Simulation summary

Crystal, Space group, Case, Theory, Remark, Result
electron-impact ion-pair formation from gas-phase BiBr3 giving BiBr2⁺ and Br⁻, -, -, B2GP-PLYP-D3(BJ)//ωB97X-D3(BJ), not checked against measurements, reaction threshold energy from thermochemistry at 0 K 7.37 eV
zinc-blende GaAs, F-43m, "Ge on As's site, charge -1, atom: As with 4 Ga at 2.44 to 2.47 Å, 4.0 Å from the defect", PBEsol ΔSCF on r2SCAN geometries, such values missed their lab check; one k-point can split like atoms by about 0.3 eV, change in arsenic 3d binding energy from its perfect-crystal value -0.26 eV
clean p(2×2)-reconstructed Si(100) surface with buckled dimers, -, "etch step (*Si)2(*SiCl)SiCl → the surface without it + SiCl2(g) (SiCl2 leaving, with its neighbour's Cl; once the site has reacted with 1 Cl2), cell area 1.18 nm²", RPBE//r2SCAN+rVV10, r2SCAN+rVV10 missed its lab check on desorption; for the first to leave a perfect terrace, reaction energy to the separated products 4.18 eV; reaction energy of the product desorption step 1.87 eV
Si(OEt)4 adsorbed on bare rutile SnO2(110), -, "coverage 0.78 per nm², reacted: split into SiC6H15O3 (on O and Sn) and C2H5O (on Sn), 1 Si-O bond opened", r2SCAN+rVV10, not checked against measurements; depends on the slab's thickness; other products may be lower, adsorption energy of the reacted state relative to the gas-phase molecule (negative if exothermic) -3.68 eV
H2O adsorbed on the clean Pt(111) surface, -, "molecular adsorbate, areal density 0.94 nm⁻²", r2SCAN+rVV10, -, "shortest interfacial O-Pt bond, adsorbate O to substrate Pt 2.32 Å; largest Δd(O-H) on adsorption 0.008 Å"
gas-phase dissociative ionization e⁻ + ZnMe(NEt2) → ZnMe⁺ + NEt2 + 2 e⁻, -, -, PBE0-D3(BJ)//ωB97X-D3(BJ), not checked against measurements, reaction threshold energy from thermochemistry at 0 K 10.21 eV
amorphous In-Ga-Zn-O (In:Ga:Zn = 1:3:6), -, "O atom (neighbours Zn at 1.90 Å (which has 3 O), Zn at 1.96 Å (4 O), Zn at 1.97 Å (4 O), Zn at 2.00 Å (4 O); 2.68 Å from the defect) at an O vacancy (charge +2; the missing O was bonded to 1 In and 2 Zn; nearest metals In at 2.1 Å, Zn at 2.3 Å, Zn at 3.0 Å, Ga at 3.3 Å and Zn at 3.4 Å)", LAK on r2SCAN geometries, "such values missed their lab check; a learned potential made the glass; the sign means little, as η is near 1", C_Q(¹⁷O) 1.90 MHz; quadrupole asymmetry parameter η 0.83
ordered Hf0.5Zr0.5O2, Cmmm, "H interstitial defect, growth conditions chosen to minimise the dopant's formation energy, H chemical potential -0.71 eV referenced to the element", r2SCAN with HSE06 band edges, a lower state may be missing; not checked against measurements, "formation energy (charge +1, Fermi level at VBM) -1.99 eV; formation energy (charge -1, Fermi level at VBM) 5.95 eV; E_form (E_F at midgap) 0.66 eV"